First-principles data

NaAgCl2 (space group Pmmm, no. 47) (superlattice with a 3 + 3 repeat) was studied in GGA-PBEsol, where its mean electron effective mass equals 0.35 electron masses.
Cd2ZnHgS2Se2 (space group R3m, no. 160) (superlattice with a 1 + 1 repeat) was studied in AM05 (remark: doubtful: the gap is so narrow that the bands may be inverted), where its mean electron effective mass equals 0.05 electron masses.
Within GGA-PBEsol, CsCl-type RbBr (space group Pm-3m, no. 221) is found to have a mean electron effective mass of 0.30 electron masses.
Zr2GeSiO8 (space group Pm, no. 6) was studied in GGA-PBE, where its mean electron effective mass equals 0.50 electron masses.
Within GLLB-SC, Cd2MgZnSeTe3 (space group Pm) (1 + 1 superlattice) is found to have a mean electron effective mass of 0.12 electron masses.
Within DFT-LDA, LaYSc2O6 (space group P-6m2, no. 187) (superlattice with a 2 + 2 repeat) (remark: doubtful: the result may have an error that comes from the set-up or the analysis) is found to have a mean electron effective mass of 1.00 electron masses.
Pb2Sn2S2TeSe (space group Pm, no. 6) (superlattice with a 1 + 1 repeat) was studied in mBJ (remark: doubtful), where its mean electron effective mass equals 0.23 electron masses.
RbLiSe (space group P4/nmm, no. 129) was studied in r²SCAN, where its mean electron effective mass equals 0.29 electron masses.
Within r²SCAN, InAl3As2P2 (space group Pmm2, no. 25) (superlattice with a 2 + 2 repeat) is found to have a mean electron effective mass of 0.33 electron masses.
SrBaHfSnO6 (space group P4mm) (1 + 1 superlattice) was studied in DFT-LDA, where its mean electron effective mass equals 0.33 electron masses.
Cs2PdC2 (space group P-3m1, no. 164) was studied in GGA-PBE (remark: doubtful), where its mean electron effective mass equals 0.55 electron masses.
ScTlSeS (space group P2_1/m, no. 11) (superlattice with a 2 + 2 repeat) was studied in GGA-PBEsol, where its mean electron effective mass equals 0.87 electron masses.
SnGe3Te2Se2 (space group Pm, no. 6) was studied in DFT-LDA, where its mean electron effective mass equals 0.18 electron masses.
Within GGA-PBEsol, Zn6SSe5 (space group Cm, no. 8) is found to have a mean electron effective mass of 0.11 electron masses.
ScNbO4 (space group Cmmm, no. 65) was studied in GGA-PBE, where its mean electron effective mass equals 0.86 electron masses.
Within DFT-LDA, HfSnCl8 (space group P-1) (2 + 2 superlattice) (remark: doubtful) is found to have a mean electron effective mass of 1.83 electron masses.